Computed values

Cu6TaNbSe8 in F-43m, #216, (100) surface; r2SCAN meta-GGA (remark: may be polar); E_surf 0.59 J/m2
CuAu6Zn2 in P4_2/mnm, #136, (110) surface; r2SCAN meta-GGA; E_surf 0.96 J/m2